At the MACE-MPA-0+D3(BJ) (machine-learned potential) level, PbCsBr3 [R-3c, No. 167] (+1.5% equibiaxial strain in (0001)) (remark: without LO-TO splitting) shows a top zone-centre optical mode of 150 cm-1. According to PET-OMat-S (machine-learned potential), MgGeTe2 [R-3m, No. 166] (remark: without LO-TO splitting) has a top zone-centre optical mode of 208 cm-1.